We ran GGA-PBEsol on ordered Al$_{0.2}$Ga$_{0.8}$ (space group P4/nbm) (using the InGa$_4$ cell parameters) (remark: doubtful) and found that its mean distance d$_{avg}$ of the 8 nearest atoms from the Al site is 2.787 Å.